{"formula": "atomic Si adlayer on Al-terminated θ-CuAl2(001)", "case": "surface cell area 1.46 nm²", "xc": "optB88-vdW//rev-vdW-DF2", "remark": "not checked against measurements; at best metastable in rev-vdW-DF2", "ΔEf per adsorbate at 16.4 nm^-2 vs. SiH4(g) and H2(g), mean [eV]": 0.16, "ΔEf per adsorbate at 17.8 nm^-2 vs. SiH4(g) and H2(g), mean [eV]": 0.23}
{"formula": "layer of adsorbed H atoms on Si/Ti-terminated C54 TiSi2(131) (lattice parameters a < b < c)", "case": "surface cell area 1.11 nm²", "xc": "optB88-vdW//rev-vdW-DF2", "remark": "not checked against measurements", "E_f per adsorbate at 16.3 nm⁻² (average, referenced to H2(g)) [eV]": -0.15}